Computed values

When the etch step (*O)3Si(CF3) + HF(g) + H2O(g) → (*O)2SiF(CF3) + *OH + H2O(g) (HF breaking the Si-O back bond, with H2O as the proton's relay) on low-cristobalite SiO2(101) carrying 4.9 single silanol (≡Si–OH) sites per nm² (1.63 nm² slab model) is calculated with RPBE//r2SCAN+rVV10 (remark: not checked against measurements; a better way to the gas may need less; the product is barely a minimum), the desorption energy of the gas-phase product is 0.34 eV.